First-principles data

## MgCuAs (P63mc)
HSE06 results
calculated band gap: 0.34 eV

## (110)-oriented IrCoPtAl surface (P4mm), thickness t = 3.9 Å
r2SCAN results
work function φ: 4.85 eV

## WAu9Sn2 (P1), closely spaced impurity pair
r2SCAN results
closest separation of the W atom pair: 2.444 Å

## Pd4GaAl3 (R3), neutral Al antisite on the Ga site (AlGa), 32 atoms per supercell, pure elements as reference
PBEsol results
E_f: -0.48 eV